First-principles data

Compound, Symmetry, Case, Functional, Remark, Result
gaseous AlCl(OH), -, name: chloro(hydroxo)aluminium, binary-encounter-Bethe (BEB) theory on Hartree-Fock orbitals with an ωB97M-V threshold, this method missed its lab check, maximum total electron-impact ionization cross section 7.74 Å²
"elementary step SiBrCl2* → SiBrCl* + Cl* on the Si-terminated ZrSi2(021) surface, axes c < a < b", -, -, rev-vdW-DF2, not checked against measurements, "surface reaction energy ΔE, each adsorbate in its own cell -0.70 eV"
SiO2 layer on the 4H-SiC(11-20) surface, -, Si atom (bonded to 3 C at 1.89 to 1.95 Å and 1 Si at 2.46 Å; 1.8 Å from the defect's centre; 6.7 Å into the 4H-SiC from the interface) at a C vacancy (charge -2; 6.9 Å into the 4H-SiC from the interface) in a stack, HSE06 hybrid DFT, one small model of the interface, ground-state Si partial charge from intrinsic atomic orbitals 0.63 e
reaction of adsorbed H2O with adsorbed Cl to give adsorbed HCl and adsorbed OH on Mo(321) pre-covered with 7.2 Cl atoms per nm², -, slab cell with a surface area of 1.11 nm², rev-vdW-DF2, this method missed its lab check on clean surfaces' barriers; it binds differently on the clean surface, "ΔΔE_TS (covered − clean, each vs. gas phase) 0.70 eV"
rutile titanium(IV) oxide, -, "point defect Co_Ti, spin state with total moment 2 μB for defect charge +1 and 1 μB for defect charge 0", HSE06 hybrid DFT, "one charge is never the lowest (negative U); the same atoms are lower as another defect; a real capture probably passes through an excited state; depends on the cell's size; such barriers missed their lab check, and real ones can be far lower", "classical thermal barrier for electron capture from the 1D configuration-coordinate model, starting charge state +1 1.39 eV"
Ge4SeS3, P-1, "Re on Ge's site, an ordered alloy, on the 2i site with 2 S + 1 Se neighbours at a mean 2.48 Å, with chemical potentials relative to the elements of 0 eV for Re and 0 eV for Ge", r2SCAN+rVV10 with HSE06 band edges, not checked against measurements, "formation energy (charge +2, Fermi level at VBM) 1.55 eV; formation energy (charge +1, Fermi level at VBM) 1.51 eV; formation energy (charge 0, Fermi level at VBM) 1.79 eV; formation energy (charge -1, Fermi level at VBM) 2.39 eV; formation energy ΔEf with the Fermi level at the center of the bandgap 1.58 eV"
amorphous In-Ga-Zn oxide (In:Ga:Zn = 1:2:1), -, "O atom (bonded to 1 In, 1 Ga and 1 Zn; 3.55 Å from the defect) at an O vacancy (charge +2; the missing O was bonded to 1 In, 1 Ga and 2 Zn; nearest metals Ga at 2.5 Å, In at 2.6 Å, Zn at 2.6 Å, Zn at 3.4 Å and Ga at 3.5 Å)", r2SCAN meta-GGA, such values missed their lab check; a learned potential made the glass, ¹⁷O C_Q 5.28 MHz; asymmetry ηQ of the quadrupole coupling tensor 0.51
cubic Mo3Al, #223, "vacancy-mediated migration of Mg, replacing molybdenum, with a molybdenum-site vacancy as its partner", r2SCAN meta-GGA, not checked against measurements, impurity–vacancy binding energy (positive if attractive) 1.07 eV
α-cristobalite SiO2(101) with 4.9 NH2 per nm², -, "etch step (*O)2SiF2 + HF(g) + NH3(g) → (*O)SiF3 + *OH + NH3(g) (HF breaking the Si-O back bond, with NH3 as the proton's relay; once the site has reacted with 1 HF), 1.63 nm² cell", HSE06-D3(BJ)//r2SCAN+rVV10, "r2SCAN+rVV10 missed its lab check on barriers; the products lie above the transition state; the saddle covers only part of the step; the surface is metastable, as it has a lower form", E(TS) − E(adsorbed reactants) 0.49 eV; ETS (relative to separated reactants) -0.70 eV
product complex of the gas-phase protolysis InCp + HI → InI + CpH, -, spin multiplicity 1, PW6B95-D3(BJ)//ωB97X-D3(BJ), not checked against measurements, relative enthalpy at 298 K (vs. separated reactants) -78.4 kJ mol⁻¹
non-crystalline Ga-Zn oxide of metal composition Ga:Zn = 1:1, -, "Zn atom (bonded to 4 O; 2.51 Å from the defect) at an O vacancy (charge +2; the missing O was bonded to 2 Ga and 1 Zn; nearest metals Ga at 1.8 Å, Zn at 2.5 Å, Ga at 2.6 Å, Ga at 2.7 Å and Ga at 3.4 Å)", r2SCAN meta-GGA, such values missed their lab check; a learned potential made the glass; includes a lasting rearrangement of the glass, ⁶⁷Zn quadrupole coupling C_Q (eQV_zz/h) -23.4 MHz; asymmetry ηQ of the quadrupole coupling tensor 0.80
2H-aluminium nitride, -, "V_N-Ca_Al pair, charge -1, spin 1/2, about C1 symmetry, nucleus: Al with 3 N at 1.88 to 1.92 Å, with the most spin", PBEsol on HSE06 geometries, -, ²⁷Al nuclear quadrupole coupling constant (NQCC) 4.62 MHz; atomic spin population (Voronoi partitioning) 0.239 electrons
hexagonal cadmium monosulfide, -, "Cd-site vanadium, chemical potentials referenced to the elemental phases", r2SCAN+rVV10 with HSE06 band edges, not checked against measurements, formation energy ΔEf with the Fermi level at the center of the bandgap -0.57 eV; lowest-formation-energy charge state at midgap 1 e
non-crystalline In-Zn oxide of metal composition In:Zn = 1:2, -, "O atom (bonded to 3 In and 1 Zn; to 3 In without the defect; 2.83 Å from the defect) at an O vacancy holding one H (charge -1; as H on metal; the missing O was bonded to 2 In and 2 Zn; nearest metals Zn at 1.9 Å, In at 1.9 Å, Zn at 2.4 Å, In at 2.6 Å and Zn at 3.0 Å)", HSE06 on r2SCAN geometries, "such values missed their lab check; a learned potential made the glass; it may ionize in a larger cell; metals trap two of the electrons, and in HSE06 such forms are almost never as stable as charge +1; the sign means little, as η is near 1", ¹⁷O C_Q -2.63 MHz
non-crystalline In-Ga oxide of metal composition In:Ga = 1:2, -, "In atom (with a share of the trapped electrons; neighbours O at 2.05, 2.16, 2.40 and 2.50 Å; nearest metal In at 2.78 Å; 4.28 Å from the defect) at interstitial H (charge -1; as a hydroxyl; nearest metals Ga at 2.4 Å, Ga at 2.6 Å, In at 2.6 Å, Ga at 2.7 Å and In at 3.0 Å)", r2SCAN ΔSCF, "not checked against measurements; a learned potential made the glass; metals trap two of the electrons, and in HSE06 such forms are almost never as stable as charge +1; without the cell's charged background, about 0.2 eV higher per unit of positive charge", In 3d core-level binding energy shift relative to the In average in the defect-free film -0.65 eV
B4 zinc monoxide, -, "point defect N_O, neutral charge state with 1 unpaired electron", DFT (PBEsol), -, N-Zn bond length (3 nearest Zn atoms) 1.93 Å; 4th shortest N–Zn interatomic distance 1.94 Å
zinc-blende GaSb, F-43m, "Hf on Ga's site, charge +1, no free-carrier scattering, 1e20 defects/cm³", r2SCAN + T-matrix and Boltzmann transport, this method missed its lab check on dopants that give free carriers; the defect's scattering is probably a little low, LTC at room temperature with the defect modelled solely by changes in interatomic force constants 16.8 W/(m K)
"bare NiSi(010), in the setting Pnma, whose b is the shortest axis", -, "Cl atom (in Cl4W; bonded to W, and to Ni of the surface; Cl-W 2.31 Å, Cl-surface Ni 2.29 Å) of reacted WCl5 (split into Cl4W (on Ni and Si) and Cl (on Si)), coverage 0.89 per nm²", r2SCAN ΔSCF on r2SCAN+rVV10 geometries, "not checked against measurements; the thin slab distorts; the surface is metastable, as it has a lower form; other products may be lower", "BE(Cl 2p3/2) + Φ(adsorbate-free surface) − BE(Cl 2p3/2, Cl bonded to H in HCl gas) -3.59 eV; Cl 2p3/2 BE shift, initial-state part (adsorbate-free surface WF added, reference: Cl bonded to H in gas-phase HCl) 0.49 eV; electronic relaxation part of the work-function-corrected chlorine 2p3/2 XPS shift vs. Cl attached to H in HCl vapour (Φ of the adsorbate-free surface added) -4.08 eV"
a-InGaZnO (In:Ga:Zn = 1:4:1), -, "O atom (bonded to 3 Ga; 3.83 Å from the defect) at interstitial H (charge -1; as a hydroxyl; nearest metals Zn at 2.4 Å, Ga at 2.5 Å, In at 2.6 Å, Zn at 2.7 Å and Zn at 2.7 Å)", HSE06 on r2SCAN geometries, "such values missed their lab check; a learned potential made the glass; it may ionize in a larger cell; metals trap two of the electrons, and in HSE06 such forms are almost never as stable as charge +1", ¹⁷O C_Q 3.87 MHz
O vacancy with 2 F atoms added near the interface between SiO2 and the polar faces of GaN, -, "1.4 Å into amorphous SiO2 from interface 2 (N face, (000-1), of GaN)", HSE06 hybrid DFT, one site in one model; not checked against measurements, binding energy (positive if bound) relative to 2 separate atoms of interstitial F 4.2 Å into the amorphous SiO2 (Fermi level at the CBM of GaN) 1.27 eV
zincblende zinc monoselenide, #216, "V_Zn-In_Zn pair, charge -1, atom: In with 4 Se at 2.53 to 2.62 Å, part of the defect", r2SCAN ΔSCF, "such values missed their lab check, which had only other elements", "In 3d binding energy minus that of indium substituting for zinc in charge state +1 -0.78 eV; initial-state component of the In 3d XPS chemical shift, referenced to indium substituting for zinc in the +1 charge state -0.78 eV; core-hole screening contribution to the In 3d binding-energy shift with respect to substitutional In_Zn with charge +1 0.00 eV"
non-crystalline In-Zn oxide of metal composition In:Zn = 1:3, -, "O atom (bonded to 2 In and 2 Zn; 2.91 Å from the defect) at an O vacancy holding one H (charge +1; as H on metal; the missing O was bonded to 1 In and 3 Zn; nearest metals Zn at 1.7 Å, Zn at 2.2 Å, In at 2.2 Å, Zn at 2.5 Å and Zn at 3.2 Å)", r2SCAN meta-GGA, such values missed their lab check; a learned potential made the glass, ¹⁷O C_Q 2.30 MHz; asymmetry ηQ of the quadrupole coupling tensor 0.62
sinoite (disilicon dinitride oxide), -, "point defect O_N, spin state with total moment 1 μB for defect charge 0 and 0 μB for defect charge -1, metastable form of the defect at charge -1", HISS, "one charge is never the lowest (negative U); such barriers missed their lab check, and real ones can be far lower", "classical thermal barrier for electron capture from the 1D configuration-coordinate model, starting charge state 0 0.09 eV; electron capture barrier from Marcus theory (initial charge state 0) 0.08 eV; hole capture barrier from Marcus theory (initial charge state -1) 2.07 eV"
"product complex formed when VCl4 exchanges ligands with Al(N(CH3)2)3 in the gas phase, giving V(N(CH3)2)Cl3 and Al(N(CH3)2)2Cl", -, S = 1/2, ωB97X-D3(BJ), -, net spin population on the first reactant fragment 1.17